crystal & symmetry & case & measured & functional & calculated E_gap [eV] \\
\hline
TlInSe & C2/m, no. 12 & +1.5% (001) biaxial strain & - & r²SCAN & 0.00 \\
cubic Hf3N4 & I-43d, no. 220 & - & band gap 1.8 eV (cubic Th3P4 type, nearly direct; spectroscopy combined with theory, soft X-ray spectroscopy) & QSGW & 2.06 \\
Al3As2Sb & Immm, no. 71 & - & - & PBEsol+D3 & 0.00 \\
CoGaAl & P42/mmc & +3% uniaxial strain along [001] & - & TM & 0.00 \\
C5H7N3O3 & P21/c, no. 14 & pressure: 2 GPa & - & DD-RSH-CAM & 4.66 \\
C18H16N2O4 & P-1, no. 2 & - & - & rev-vdW-DF2 & 2.60 \\
MgZn5Se4Te2 & P31m & - & - & r²SCAN & 1.87 \\
MnAu3Ga & P21/m & no spin & - & GGA-PBEsol & 0.00 \\
GeSiO3 & Pm-3m, no. 221 & lattice parameters set to GeTiO3 values & - & HSEsol & 2.47 \\
spinel ZnGa2O4 & Fd-3m & +1.6% uniaxial strain along [001] & - & RS-DDH & 4.88 \\
MgSiAsP & C2, no. 5 & I212121 atomic arrangement & - & ωB97X & 6.34 \\
Cu6InGe & P4/mmm, no. 123 & - & - & HISS & 0.00 \\